[transition-state theory on HSE06-D3(BJ)//r2SCAN+rVV10] a-HfO2 with a surface OH coverage of 6.7 per nm², reaction C4H12NOSi* + H* → C4H13NOSi at a full inhibitor layer of bis(dimethylamino)dimethylsilane (bound by SiMe2(NMe2)2 + H* → SiC4H12N* + C2H7N; 1.7 per nm²), simulation cell cross-section 1.19 nm² (remark: r2SCAN+rVV10 missed its lab check on layers' densities and losses; one patch of a glass that a learned potential made): forward Arrhenius activation energy at 250 °C = 0.98 eV, decadic logarithm of the rate constant for the forward step in s⁻¹ at 250 °C = 1.9, common logarithm of the rate coefficient for the reverse process (per second) at 250 °C = 12.8, activation energy from the local Arrhenius slope for gaseous product desorption at 250 °C = 1.57 eV, common logarithm of k_des in s⁻¹ for the volatile product at 250 °C = 5.1
[transition-state theory on rev-vdW-DF2//r2SCAN+rVV10] a-Al2O3 with a surface OH coverage of 7.2 per nm², reaction C3H7O* + H* → iPrOH at a full inhibitor layer of isopropanol (bound by iPrOH + OH* → C3H7O* + H2O; 3.6 per nm²), simulation cell cross-section 1.11 nm² (remark: r2SCAN+rVV10 missed its lab check on layers' densities and losses; one patch of a glass that a learned potential made; the slab has a lower form): forward Arrhenius activation energy at 250 °C = 0.73 eV, decadic logarithm of the rate constant for the forward step in s⁻¹ at 250 °C = 5.6, common logarithm of the rate coefficient for the reverse process (per second) at 250 °C = 9.6, activation energy from the local Arrhenius slope for gaseous product desorption at 250 °C = 0.90 eV, common logarithm of k_des in s⁻¹ for the volatile product at 250 °C = 9.0
[transition-state theory on r2SCAN+rVV10] amorphous SiO2 with 4.1 OH per nm², reaction C4H11O3Si* + H* → Si(nBu)(OH)3 at a full inhibitor layer of butyltrihydroxysilane (bound by Si(nBu)(OH)3 + H* → SiC4H11O2* + H2O; 2.8 per nm²), 1.45 nm² cell (remark: this method missed its lab check on layers' densities and losses; a higher saddle may lie on the way; one patch of a glass that a learned potential made; the saddle covers only part of the step; the slab has a lower form): forward Arrhenius activation energy at 250 °C = 1.83 eV, log10 of the forward Arrhenius prefactor in s⁻¹ at 250 °C = 13.9, decadic logarithm of the rate constant for the forward step in s⁻¹ at 250 °C = -3.7, common logarithm of the rate coefficient for the reverse process (per second) at 250 °C = 10.6